Calculated properties

r2SCAN+rVV10 with independent particles and HSE06's gap gives K2AgRhBr6 (P-3m1) a polarization anisotropy of the absorption onset of 0.41 eV, an IPA optical dielectric constant of 3.96, a maximum theoretical power conversion efficiency (PCE) of a solar absorber layer 500 nm thick of 11.8 % and a linear absorption coefficient at a wavelength of 589 nm of 0.00 per μm.
r2SCAN+U with independent particles and r2SCAN+U's gap gives VTi2O4 (Fdd2) a polarization anisotropy of the absorption onset of 0.52 eV, an IPA optical dielectric constant of 7.48, a linear absorption coefficient at a wavelength of 589 nm of 21.11 per μm and a maximum theoretical power conversion efficiency (PCE) of a solar absorber layer 50 nm thick of 8.7 %.
r2SCAN+rVV10 with independent particles and HSE06's gap predicts that TbS2 (P21/c) (gap: HSE06, wavelength: 633, thickness: 500) has a polarization anisotropy of the absorption onset of 0.20 eV, a linear absorption coefficient at a wavelength of 633 nm of 0.04 per μm, a maximum theoretical power conversion efficiency (PCE) of a solar absorber layer 500 nm thick of 4.0 % and an IPA optical dielectric constant of 8.45.
r2SCAN+rVV10 with independent particles and HSE06's gap gives Al2SiTe (P-3m1) a polarization anisotropy of the absorption onset of 0.88 eV, an IPA optical dielectric constant of 10.31, a maximum theoretical power conversion efficiency (PCE) of a solar absorber layer 500 nm thick of 5.9 % and a linear absorption coefficient at a wavelength of 589 nm of 5.10 per μm.
r2SCAN+rVV10 with independent particles and HSE06's gap gives SnTl2TeSe4 (I4/mcm) a polarization anisotropy of the absorption onset of 0.54 eV, an IPA optical dielectric constant of 12.32, a maximum theoretical power conversion efficiency (PCE) of a solar absorber layer 500 nm thick of 19.6 % and a linear absorption coefficient at a wavelength of 589 nm of 20.95 per μm.
r2SCAN+U with independent particles and HSE06's gap gives Mn3Co2O8 (Pmn21) (gap: HSE06, wavelength: 589, thickness: 500) a polarization anisotropy of the absorption onset of 0.02 eV, a linear absorption coefficient at a wavelength of 589 nm of 0.00 per μm, a maximum theoretical power conversion efficiency (PCE) of a solar absorber layer 500 nm thick of 13.1 % and an IPA optical dielectric constant of 6.35.
r2SCAN with independent particles and r2SCAN+rVV10's gap predicts that orthorhombic Ca2Ge (gap: own, wavelength: 589, thickness: 500) has a polarization anisotropy of the absorption onset of 0.49 eV, a linear absorption coefficient at a wavelength of 589 nm of 56.76 per μm, a maximum theoretical power conversion efficiency (PCE) of a solar absorber layer 500 nm thick of 12.5 % and an IPA optical dielectric constant of 13.48.
r2SCAN with independent particles and r2SCAN's gap predicts that Zn2GeO4 (R-3) (gap: own, wavelength: 589, thickness: 500) has a polarization anisotropy of the absorption onset of 0.02 eV, a linear absorption coefficient at a wavelength of 589 nm of 0.00 per μm, a maximum theoretical power conversion efficiency (PCE) of a solar absorber layer 500 nm thick of 7.0 % and an IPA optical dielectric constant of 3.33.
r2SCAN+U with independent particles and HSE06's gap predicts that PtMnTeO6 (P-31c) (gap: HSE06, wavelength: 589, thickness: 200) has a polarization anisotropy of the absorption onset of 0.01 eV, a linear absorption coefficient at a wavelength of 589 nm of 0.00 per μm, a maximum theoretical power conversion efficiency (PCE) of a solar absorber layer 200 nm thick of 1.1 %, an IPA optical dielectric constant of 5.01 and an Abbe value of 15.6.
r2SCAN with independent particles and HSE06's gap gives ZrCu2Sr2Se5 (C2/m) (gap: HSE06, wavelength: 589, thickness: 500) a polarization anisotropy of the absorption onset of 0.29 eV, a linear absorption coefficient at a wavelength of 589 nm of 4.97 per μm, a maximum theoretical power conversion efficiency (PCE) of a solar absorber layer 500 nm thick of 17.8 % and an IPA optical dielectric constant of 8.73.
r2SCAN with independent particles and HSE06's gap predicts that Al2MgGeN4 (Pmn21) (gap: HSE06, wavelength: 589, thickness: 500) has a polarization anisotropy of the absorption onset of 0.16 eV, a linear absorption coefficient at a wavelength of 589 nm of 0.00 per μm, a maximum theoretical power conversion efficiency (PCE) of a solar absorber layer 500 nm thick of 0.0 %, an IPA optical dielectric constant of 4.17 and an Abbe value of 37.7.
r2SCAN with independent particles and HSE06's gap predicts that CdTl2GeTe4 (I-42m) has a polarization anisotropy of the absorption onset of 0.29 eV, an IPA optical dielectric constant of 10.75, a maximum theoretical power conversion efficiency (PCE) of a solar absorber layer 30 nm thick of 9.9 % and a linear absorption coefficient at a wavelength of 589 nm of 15.38 per μm.
r2SCAN with independent particles and HSE06's gap gives spinel Sc2MgSe4 (Fd-3m) (gap: HSE06, wavelength: 589, thickness: 500) a polarization anisotropy of the absorption onset of 0.00 eV, a linear absorption coefficient at a wavelength of 589 nm of 0.05 per μm, a maximum theoretical power conversion efficiency (PCE) of a solar absorber layer 500 nm thick of 12.0 % and an IPA optical dielectric constant of 6.46.
r2SCAN with independent particles and r2SCANh's gap predicts that Zn2HgSe3 (Cc) (gap: own, wavelength: 589, thickness: 500) has a polarization anisotropy of the absorption onset of 0.03 eV, a linear absorption coefficient at a wavelength of 589 nm of 5.90 per μm, a maximum theoretical power conversion efficiency (PCE) of a solar absorber layer 500 nm thick of 31.3 % and an IPA optical dielectric constant of 7.18.
r2SCAN+U with independent particles and HSE06's gap predicts that Mn8Ba8O21 (Pm) (gap: HSE06, wavelength: 589, thickness: 500) has a polarization anisotropy of the absorption onset of 0.15 eV, a linear absorption coefficient at a wavelength of 589 nm of 0.00 per μm, a maximum theoretical power conversion efficiency (PCE) of a solar absorber layer 500 nm thick of 9.2 % and an IPA optical dielectric constant of 4.89.
r2SCAN with independent particles and HSE06's gap predicts that In2TeSe4 (I4/m) has a polarization anisotropy of the absorption onset of 0.05 eV, an IPA optical dielectric constant of 9.31, a maximum theoretical power conversion efficiency (PCE) of a solar absorber layer 500 nm thick of 16.6 % and a linear absorption coefficient at a wavelength of 589 nm of 0.00 per μm.